Simulation summary

Formula, Case, Method, Remark, Decadic logarithm of the rate coefficient in s⁻¹ for reaction out of the adsorbed state at 250 °C
amorphous SiO₂ with 4.1 OH/nm², "reaction O-H* + HfCp2Cl2 → O-Hf(C5H5)2Cl* + HCl (HfCp2Cl2 = dichlorobis(cyclopentadienyl)hafnium) at a full inhibitor layer of acetic acid (bound by AcOH + OH* → C2H3O2* + H2O; 3.4 per nm²), supercell area 1.45 nm², p_gas = 10 Pa", transition-state theory on ωB97M-V//r2SCAN+rVV10, not checked against measurements; a spectator ligand has slipped on or left its metal; an unconfirmed saddle; one patch of a glass that a learned potential made; the slab has a lower form; with estimated vibrations, -15.5
amorphous Al₂O₃ with 7.2 OH/nm², "reaction O-H* + Ru(tmm)(CO)3 → O-Ru(CO)3(tmm·H)* (Ru(tmm)(CO)3 = tricarbonyl(trimethylenemethane)ruthenium) at a full inhibitor layer of acetylacetone (enol) (bound by Hacac + OH* → C5H7O2* + H2O; 3.6 per nm²), supercell area 1.11 nm², p_gas = 10 Pa", transition-state theory on ωB97M-V//r2SCAN+rVV10, "not checked against measurements; a higher saddle may lie on the way; a surface atom is drawn up, over an unknown barrier; an unconfirmed saddle; one patch of a glass that a learned potential made; the slab has a lower form; with estimated vibrations", -13.7
amorphous Si₃N₄ with surface densities of 4.3 NH₂ and 4.3 NH per nm², "reaction Ru(tmm)(CO)3 → Ru(tmm)(CO)2* + CO (Ru(tmm)(CO)3 = tricarbonyl(trimethylenemethane)ruthenium) at a full inhibitor layer of acetylacetone (enol) (bound by Hacac + NH2* → C5H7O2* + NH3; 3.4 per nm²), less one molecule per cell,, supercell area 1.16 nm², p_gas = 10 Pa", transition-state theory on optB88-vdW//r2SCAN+rVV10, "not checked against measurements; from a constrained structure, not a true saddle; its edge-sharing tetrahedra may be unusually reactive; one patch of a glass that a learned potential made; the slab has a lower form; with estimated vibrations", -3.9
hydroxylated m-ZrO₂(-111) with 4.5 × 10¹⁴ bridging OH/cm², "reaction C3H9Si* + H2O → C3H10OSi + H* at a full inhibitor layer of (dimethylamino)trimethylsilane (bound by SiMe3(NMe2) + H* → SiC3H9* + C2H7N; 3.0 per nm²), supercell area 1.33 nm², p_gas = 10 Pa", transition-state theory on HSE06-D3(BJ)//r2SCAN+rVV10, r2SCAN+rVV10 missed its lab check on layers' densities and losses; a lower path may exist; with estimated vibrations, -0.3
bare TiN(100), "reaction Ru(chd)(CO)3 → RuC9H8O3* (in which its C bonds to the surface's N; Ru(chd)(CO)3 = tricarbonyl(1,3-cyclohexadiene)ruthenium), 1.16 nm² cell, gas at 10 Pa", transition-state theory on optB88-vdW//r2SCAN+rVV10, r2SCAN+rVV10 missed its lab check on sticking probabilities; a structure isn't fully relaxed; with estimated vibrations, 5.1
clean ruthenium (0001) surface, "reaction Al(iBu)3 → C12H26Al* + H* (by C-H scission; Al(iBu)3 = triisobutylaluminium), supercell area 1.57 nm², p_gas = 10 Pa", transition-state theory on optB88-vdW//r2SCAN+rVV10, r2SCAN+rVV10 missed its lab check on sticking probabilities; a lower path may exist; with estimated vibrations, 9.2
clean tungsten (110) surface, "reaction [C2H6N]* + HfCpCl3 → Cl* + [C2H6N]Hf(C5H5)Cl2 (HfCpCl3 = trichloro(cyclopentadienyl)hafnium) at a full inhibitor layer of bis(dimethylamino)dimethylsilane (bound by SiMe2(NMe2)2 → SiC4H12N* + C2H6N*; 1.3 per nm²), supercell area 1.48 nm², p_gas = 10 Pa", transition-state theory on rev-vdW-DF2//r2SCAN+rVV10, "not checked against measurements; a higher saddle may lie on the way; from a constrained structure, not a true saddle; the top may be a constrained point on the way into the layer; with estimated vibrations", -6.1
clean molybdenum (110) surface, "reaction Mo(NtBu)2(NMe2)2 → Mo(NtBu)2(NMe2)* + NMe2* (Mo(NtBu)2(NMe2)2 = bis(tert-butylimido)bis(dimethylamido)molybdenum), supercell area 1.54 nm², p_gas = 10 Pa", transition-state theory on optB88-vdW//r2SCAN+rVV10, r2SCAN+rVV10 missed its lab check on sticking probabilities; with estimated vibrations, 7.2